First-principles data

* the gas-phase dissociative electron attachment e⁻ + Nb(SH)5 → Nb(SH)4⁻ + SH: PBE0-D3(BJ)//ωB97X-D3(BJ) (remark: not checked against measurements; a ground state's spin is unsure) thermochemical threshold energy at 0 K 0.18 eV
* gas-phase dissociative electron attachment e⁻ + SiMe3(NMe2) → SiMe3 + NMe2⁻: r²SCAN-D4//ωB97X-D3(BJ) (remark: not checked against measurements) thermochemical threshold energy at 0 K 3.30 eV
* gas-phase dissociative ionization e⁻ + Nb(vinyl)F4 → NbF4⁺ + C2H3 + 2 e⁻: ωB97M-V//ωB97X-D3(BJ) (remark: not checked against measurements) thermochemical threshold energy at 0 K 10.92 eV
* gas-phase dissociative electron attachment e⁻ + SiEtCl2 → SiEtCl⁻ + Cl: PBE0-D3(BJ)//ωB97X-D3(BJ) (remark: not checked against measurements) thermochemical threshold energy at 0 K 2.56 eV
* gas-phase DEA pathway of GeH2(NH2) with GeH2⁻ as the ionic fragment and NH2 as the neutral fragment: ωB97M-V//ωB97X-D3(BJ) (remark: not checked against measurements) thermochemical threshold energy at 0 K 1.47 eV
* gas-phase reaction e + CrO2Br → CrO2 + Br⁺ + 2e: r²SCAN-D4//ωB97X-D3(BJ) (remark: not checked against measurements) thermochemical threshold energy at 0 K 15.31 eV
* the gas-phase dissociative ionization e⁻ + OsMe → Os + CH3⁺ + 2 e⁻: CCSD(T)//ωB97X-D3(BJ) (remark: not checked against measurements) thermochemical threshold energy at 0 K 12.17 eV
* gas-phase dissociative ionization e⁻ + CH2CHO → CH2=C=O⁺ + H + 2 e⁻, parent molecule: vinoxy radical: r²SCAN-D4//ωB97X-D3(BJ) (remark: not checked against measurements) thermochemical threshold energy at 0 K 11.04 eV